Simulation summary

With r2SCAN+rVV10, we obtain for Ba2La6Te7 [Fm-3m] an average volume per atom of 37.6 Å^3/atom. Calculations on tetragonal Hf₂Cd [I4/mmm, #139] (spin-unpolarized) with r2SCAN+rVV10 yield an average volume per atom of 21.4 Å^3/atom.